Computed values

formula	symmetry	method	remark	formation energy from the elements [eV atom⁻¹]
MgSrSi$_{3}$	I$\bar{4}$m2, #119	DFT (r2SCAN)	-	-0.2
indium(III) phosphate	F$\bar{4}$3m, #216	MS-PBEl	-	-1.9
AgK$_{2}$OI	P4/mmm, #123	hybrid DFT (HSE06)	-	-1.1
Cd$_{2}$MgS$_{2}$Se	Imm2, #44	r2SCAN+D3(BJ)	doubtful: it includes the strain energy of another functional's geometry	-1.1
AgSr$_{4}$As	P2/m, #10	HSE06+D3(BJ)	-	-0.5
Cu2As	Fm-3m	DFT (PBEsol)	-	0.1
lanthanum copper oxytelluride	P4/nmm, #129	r2SCAN+D3(BJ)-ATM	-	-2.1
ReMnNb$_{10}$	I4/mmm, #139	MACE-MPA-0 (machine-learned potential)	-	-0.1